{"formula": "a-ZrO₂", "case": "reaction Zr-O + H2O → Zr-OH + H-O of one molecule with one Zr-O bond, at one 2.02 Å bond picked as typical, with the attacked Zr bonded to 7 O, and the leaving O to 3 Zr at angles of 107° and 145° to the bond, with the molecule beside it, before it reacts", "xc": "r2SCAN+rVV10", "remark": "a learned potential made the glass; other bonds change too", "Bader charge of the attacked Zr [e]": 2.66, "Bader charge of the leaving O [e]": -1.32, "Bader charge of the molecule's O [e]": -1.35, "Bader charge of the transferred H [e]": 0.63}
{"formula": "a-Zr₂Al₂O₇", "case": "reaction Zr-O + H2O → Zr-OH + H-O of one molecule with one Zr-O bond, at one 2.18 Å bond picked for a low transition state, with the attacked Zr bonded to 6 O, and the leaving O to 3 Zr at angles of 104° and 133° to the bond, before the molecule comes", "xc": "r2SCAN+rVV10", "remark": "a learned potential made the glass", "Bader charge of the attacked Zr [e]": 2.66, "Bader charge of the leaving O [e]": -1.34}